At the rev-vdW-DF2 level, S_Se defect in a free-standing 1T-SnSe₂ monolayer shows a stable charge state at midgap Fermi level of 0.00 e. According to r2SCAN+rVV10, substitutional Co on the W site in freestanding 2H-WS₂ monolayer has a stable charge state at midgap Fermi level of 0.00 e. According to dielectric-dependent range-separated hybrid r2SCAN, Ti on Mo's site beside O on S's site in free-standing monolayer 2H-MoS2 has a stable charge state at midgap Fermi level of -1 e, a most positive thermodynamically stable charge of 1 e and a smallest stable q (signed) of -2 e. At the rev-vdW-DF2 level, substitutional Ti on the Te site in freestanding 2H-MoTe₂ monolayer shows a stable charge state at midgap Fermi level of 0.00 e. According to HSE06, substitutional Ta on the W site in freestanding 2H-WSe₂ monolayer has a stable charge state at midgap Fermi level of -1 e, a most positive thermodynamically stable charge of 0.00 e and a smallest stable q (signed) of -1 e. According to HSE06, a vacancy of Se in free-standing monolayer MoSSe (Janus 2H) has a stable charge state at midgap Fermi level of 0.00 e, a most positive thermodynamically stable charge of 0.00 e and a smallest stable q (signed) of -1 e. According to dielectric-dependent range-separated hybrid r2SCAN, Cd_Ga point defect in suspended monolayer GaSe has a stable charge state at midgap Fermi level of -1 e, a most positive thermodynamically stable charge of 1 e and a smallest stable q (signed) of -1 e. At the HSE06 level, Cu_Sn defect in a free-standing 1T-SnS₂ monolayer (remark: a further charge may be stable) shows a stable charge state at midgap Fermi level of 0.00 e, a most positive thermodynamically stable charge of 2 e and a smallest stable q (signed) of -2 e. At the HSE06 level, a single Au atom adsorbed on free-standing pentagonal PdSe₂ monolayer shows a stable charge state at midgap Fermi level of 0.00 e, a most positive thermodynamically stable charge of 1 e and a smallest stable q (signed) of -1 e. According to HSE06, substrate-free 1L-InSe with one adsorbed Pt atom has a stable charge state at midgap Fermi level of 0.00 e, a most positive thermodynamically stable charge of 1 e and a smallest stable q (signed) of 0.00 e. According to r2SCAN+rVV10, substitutional Co on the Se site in freestanding 2H-MoSe₂ monolayer has a stable charge state at midgap Fermi level of 0.00 e. According to rev-vdW-DF2, Al adatom on freestanding monolayer 1T-HfS₂ (remark: a further charge may be stable) has a stable charge state at midgap Fermi level of 1 e.